Computed values

formula  symmetry  system  method  remark  result
cadmium telluride (CdTe)  -  molybdenum dopant on a cadmium site, 1 in 16  DFT-r2SCAN  doubtful: a missing or small moment may come from starting with too little spin, or none  a-axis lattice constant 6.540 Å; mean dopant–neighbour distance over the 4 closest atoms 2.662 Å; relative change in mean atomic volume -1.049 %
FrYO₂(112̄0) surface  P6₃/mmc  3.5 Å film  DFT-r2SCAN  -  surface energy γ 0.5 J m-2
LuHOSe(010) surface  P2₁/m  5.8 Å film  MACE-MPA-0+D3(BJ) (machine-learned potential)  -  surface energy γ 1.0 J m-2
Zr₈C₄O  P4̄m2  neutral zirconium self-interstitial, 26-atom cell, from the pure elements  DFT-HSE06  doubtful: it includes the strain energy of another functional's geometry  formation enthalpy 5.5 eV
Zr₂Zn₃(001) surface  Cmcm  8.4 Å film  DFT-r2SCAN  -  electron work function 4.1 eV
La2CoAg  P21/m  -  DFT-HSE06  doubtful: it includes the strain energy of another functional's geometry  ΔE_f 0.0 eV/atom
Mg9LaSc2  C2/m  neutral Sc vacancy, 36-atom cell, from the pure elements  AM05  doubtful: it includes the strain energy of another functional's geometry  formation enthalpy 2.0 eV
Mg₂AgPd₃Al₄  P1  -  SOGGA  -  ΔE_f -0.5 eV/atom
Sn₂Sb₂Te₅  P3̄m1  bismuth dopant on an antimony site, 1 in 8  DFT-HSE06  doubtful: it includes the strain energy of another functional's geometry  substitution energy -0.4 eV
MgInBr3  Pnma  (001) surface, 15.1 Å film  DFT-r2SCAN  -  valence band maximum below the vacuum level 5.9 eV
GaSBr  Pmn21  sheet, 1 layer  PBEsol+D3(BJ)  doubtful: it includes the strain energy of another functional's geometry  ΔE_f -0.9 eV/atom
Ni6Ge2Si  P-62m  (10-10) surface, 11.1 Å film  DFT-PBEsol  -  near-Fermi-level density of states (DOS, window half-width ≈ 0.2 eV) 0.562 states/eV per atom